Calculated properties

LDA run on HfZrSSe3 (Cm), sheet, 3 layers finished: calculated band gap = 0.45 eV
DD-r2SCANH run on MgCdZn4S2Se4 (P1) finished: calculated band gap = 2.97 eV
GW (G₀W₀@r2SCAN) run on SrCaScAgTe4 (P2/m) finished: calculated band gap = 1.45 eV
HSE06 run on CaCu2Al(11-20) surface (R-3m), 12.6 Å thick film finished: calculated band gap = 0.00 eV
LDA run on Mg2Y2Cu (Ibam), (110) surface, 11.5 Å film finished: calculated band gap = 0.00 eV
r2SCAN+SOC run on Ta10IrPd (P-1) finished: calculated band gap = 0.00 eV
HSE06 run on Y2NiZn (P4/mmm), (110) surface, 4.8 Å film finished: calculated band gap = 0.00 eV
HISS run on YCo2Si2(100) surface (I4/mmm), 7.7 Å thick film finished: calculated band gap = 0.00 eV